Q: What does rMS-RPBEl give for hafnium germanide (HfGe) in Fm$\bar{3}$m?
A: The formation energy is -0.61 eV per atom.

Q: What does PBEsol give for GaIn$_4$PSb$_4$ in R3m?
A: The formation energy is -0.03 eV per atom.

Task: estimate the r²SCAN+rVV10 result for Sn$_8$S$_3$SeTe$_4$ in R$\bar{3}$m (remark: doubtful: it includes the strain energy of another functional's geometry).
Answer: formation energy -0.36 eV per atom

Q: What does r²SCAN give for CaLa2Zn in P4/mmm?
A: The formation energy is -0.14 eV per atom.

Q: What does r²SCAN+rVV10 give for the Y-Sc-Rh-Ni compound Y$_2$ScRh$_3$Ni$_6$ in C2/m?
A: The formation energy is -0.35 eV per atom.

Q: What does MACE-MPA-0 (machine-learned potential) give for Zr$_4$N$_3$O in Cmmm?
A: The formation energy is -1.93 eV per atom.

Task: estimate the vdW-DF3-opt1 result for Al$_2$GaIn$_3$P$_4$As$_2$ in Cm (remark: doubtful: it includes the strain energy of another functional's geometry).
Answer: formation energy -0.35 eV per atom

Task: estimate the r²SCAN result for MgCd2ZnSe4 in R3m.
Answer: formation energy -0.94 eV per atom

Task: estimate the WC result for PbK$_6$GeSe$_6$ in Cm.
Answer: formation energy -1.00 eV per atom

Task: estimate the PBEsol result for silver manganese zirconium selenide (Ag$_2$MnZrSe$_4$) in Fmm2.
Answer: formation energy -0.47 eV per atom

Task: estimate the LDA result for Zn$_7$MgS$_2$O$_6$ in P3m1.
Answer: formation energy -1.64 eV per atom

Q: What does MACE-MPA-0 (machine-learned potential) give for magnesium zirconium oxide (Mg$_2$ZrO$_4$) in Imma?
A: The formation energy is -3.07 eV per atom.

Task: estimate the PBEsol result for Ga$_2$InP$_2$As in Imm2.
Answer: formation energy -0.30 eV per atom

Q: What does rev-vdW-DF2 give for NbSe$_2$H in R3m?
A: The formation energy is -0.80 eV per atom.

Q: What does PBEsol give for barium indium telluride (BaIn$_2$Te$_4$) in P4/nbm?
A: The formation energy is -0.75 eV per atom.

Q: What does HSE06 give for Ti$_4$C$_3$N in Cmmm (remark: doubtful: it includes the strain energy of another functional's geometry)?
A: The formation energy is -1.27 eV per atom.